Computed values

According to r²SCAN molecular dynamics, a recoiling As atom in InGaAs2 (CuAu-ordered zinc blende structure, bonded to 2 Ga and 2 In, 144-atom cell at 0 K, kicked about 3° off [111], 70° from pointing at a bonded neighbour, on a line that passes 2.2 Å from the As atom 3.3 Å ahead) (remark: not checked against measurements; from the kinematics of one head-on collision with a free atom) has an E_min of Xe ions to transfer Ed (any surviving defect) of 10.3 eV and a threshold electron energy for any lasting knock-on damage of 259 keV.